First-principles data

formula; symmetry; system; method; remark; result
AsTe; P-3m1, #164; n-type carriers; r2SCAN with spin–orbit coupling; The undoped crystal's own electrons and holes change the coefficient by 10 μV/K or more up to 10²⁰ per cm³ at 300 K, up to 10²⁰ at 600 K and up to 10²⁰ at 900 K, and the second set's often at heavier doping and lower temperature too. Those values hang on the overlap, and on giving electrons and holes the same relaxation time. r2SCAN can close a real gap; "thermoelectric power at 900 K and a carrier density of 1e+18 cm⁻³ -40 μV K⁻¹; thermoelectric power at 900 K and a carrier density of 1e+19 cm⁻³ -44 μV K⁻¹; thermoelectric power at 900 K and a carrier density of 1e+20 cm⁻³ -82 μV K⁻¹"
P63mc PbI2(0001) on P42/mnm SnO2(100); -; -; r2SCAN+rVV10 with HSE06 band edges; this method missed its lab check; conduction band offset (PbI2 relative to SnO2) 1.75 eV
Cu2MgSnSe4 (copper magnesium tin selenide); I-4, #82; Sb substituting for Sn (Sb(Sn)); HSE06; -; "ε(0/+) − Ev 0.53 eV; Ec − ε(0/+) 0.44 eV"
MnSnO3; R3c; -; r2SCAN with spin–orbit coupling; -; "MAE/V -0.048 MJ/m³; E_MAE -0.018 meV per magnetic atom"
cubic CeO2 (110)/cubic SiC2N4 (110) junction; -; -; r2SCAN+rVV10; -; shortest nearest-neighbor distance across the interface 1.61 angstrom
MgZr3PdPt2In2; Amm2; -; r2SCAN; -; EFG asymmetry (Pd) 0.17
MgNb4O10; P1; -; r2SCAN; -; "one-dimensional rms displacement of Mg atoms at 298 K 0.076 angstrom; one-dimensional rms displacement of Nb atoms at 298 K 0.058 angstrom; one-dimensional rms displacement of O atoms at 298 K 0.077 angstrom"
Hf2Co2Cu; Immm; -; r2SCAN; -; mean spins by Hirshfeld partitioning (Co) 0.74 μB
RbLiBiF6; P-31c; -; r2SCAN; -; "E_hull 87 meV atom⁻¹; E_coh 3.71 eV per atom; volumetric mass density 4.23 g cm⁻³; heat of formation with spin-orbit effects included -2.549 eV per atom"
Ti2Ni2IrPtGa2; Pm, #6; -; r2SCAN; -; "mean net atomic charge of Ti from Bader analysis 1.50 e; mean net atomic charge of Ni from Bader analysis -0.32 e; mean net atomic charge of Ir from Bader analysis -1.50 e; mean net atomic charge of Pt from Bader analysis -1.44 e; mean net atomic charge of Ga from Bader analysis 0.29 e"
Sr14Al8As3; R-3; -; r2SCAN; -; "principal EFG component Vzz at the As site 2.69 ×10²¹ V/m²; EFG asymmetry (As) 0.99; abs(CQ) for As 20.2 MHz; highest As NQR frequency 11.7 MHz"
Ba4Au; Cm, #8; 197Au Mössbauer spectrum; r2SCAN; -; "nuclear quadrupole splitting of Au -1.13 mm/s; principal EFG component Vzz at the Au site -10.4 ×10²¹ V/m²; EFG asymmetry (Au) 0.37"